| Crystal | Case | Functional | Remark | Result |
|---|---|---|---|---|
| gaseous CrO2Me2 | name: dimethyldioxochromium | r²SCAN-D4//ωB97X-D3(BJ) | not checked against measurements; the double hybrid and the other functionals disagree | vertical IP 10.73 eV; adiabatic ionisation energy to the rearranged cation 8.48 eV; vertical electron detachment energy of the anion 2.62 eV |
| gaseous Mo(NtBu)Me2 | name: (tert-butylimido)dimethylmolybdenum | PBE0-D3(BJ)//ωB97X-D3(BJ) | not checked against measurements | vertical IP 7.62 eV; adiabatic IE 6.26 eV; EA (vertical) 0.52 eV |
| gaseous Zn(OMe)2 | name: dimethoxozinc | ωB97M-V//ωB97X-D3(BJ) | not checked against measurements | vertical IP 9.87 eV; adiabatic IE 9.46 eV; adiabatic electron affinity 0.41 eV; vertical electron detachment energy of the anion 1.66 eV |
| gaseous BF2Cl | name: chlorodifluoroborane | r²SCAN-D4//ωB97X-D3(BJ) | this method's mean absolute error is over its lab check's limit | vertical IP 12.65 eV |
| gaseous SnMe(NMe2)3 | name: tris(dimethylamido)(methyl)tin | r²SCAN-D4//ωB97X-D3(BJ) | not checked against measurements | vertical IP 6.83 eV; adiabatic IE 6.68 eV; adiabatic electron affinity 0.33 eV; vertical electron detachment energy of the anion 1.45 eV |
| gaseous AsBr3 | name: arsenic tribromide | PBE0-D3(BJ)//ωB97X-D3(BJ) | - | vertical IP 9.91 eV |
| gaseous IrMeF3 | name: trifluoro(methyl)iridium | ωB97M-V//ωB97X-D3(BJ) | not checked against measurements; a ground state's spin is unsure | vertical IP 11.00 eV; adiabatic IE 9.63 eV; EA (vertical) 3.30 eV; adiabatic electron affinity 3.82 eV |
| gaseous CoH2F | name: fluorodihydridocobalt | ωB97M-V//ωB97X-D3(BJ) | not checked against measurements; the double hybrid and the other functionals disagree; a ground state's spin is unsure; a species has a lower, rearranged form; spin-contaminated | vertical IP 10.11 eV |
| gaseous La(OMe) | name: methoxolanthanum | r²SCAN-D4//ωB97X-D3(BJ) | not checked against measurements; not a one-electron transition, so may not be a spectrum's first strong band | vertical IP 5.27 eV |
| gaseous InMe(OH) | name: hydroxo(methyl)indium | ωB97M-V//ωB97X-D3(BJ) | not checked against measurements | vertical IP 7.63 eV; adiabatic IE 6.65 eV; EA (vertical) 1.28 eV; adiabatic electron affinity 1.65 eV; vertical electron detachment energy of the anion 1.99 eV |
| gaseous ZnH(NH2) | name: amidohydridozinc | PBE0-D3(BJ)//ωB97X-D3(BJ) | not checked against measurements | vertical IP 9.13 eV; adiabatic IE 8.86 eV |
| gaseous Me2SO | name: dimethyl sulfoxide | PBE0-D3(BJ)//ωB97X-D3(BJ) | - | vertical IP 8.89 eV; adiabatic IE 8.58 eV |
| gaseous Ta(NtBu)F | name: (tert-butylimido)fluorotantalum | PBE0-D3(BJ)//ωB97X-D3(BJ) | not checked against measurements | vertical IP 7.17 eV; adiabatic IE 7.00 eV; EA (vertical) 0.98 eV; adiabatic electron affinity 1.20 eV; vertical electron detachment energy of the anion 1.68 eV |
| gaseous MnO(OH) | name: hydroxooxomanganese | PBE0-D3(BJ)//ωB97X-D3(BJ) | not checked against measurements | vertical IP 9.76 eV; adiabatic IE 9.39 eV; EA (vertical) 1.74 eV; adiabatic electron affinity 1.90 eV; vertical electron detachment energy of the anion 2.08 eV |
| gaseous CHFClI | name: chlorofluoroiodomethane | B2GP-PLYP-D3(BJ)//ωB97X-D3(BJ) | - | vertical IP 9.93 eV; adiabatic IE 9.84 eV |
| gaseous GaH2Ph | name: dihydrido(phenyl)gallium | CCSD(T)//ωB97X-D3(BJ) | not checked against measurements | vertical IP 9.36 eV; adiabatic IE 9.01 eV; EA (vertical) 0.27 eV; adiabatic electron affinity 0.42 eV; vertical electron detachment energy of the anion 0.96 eV |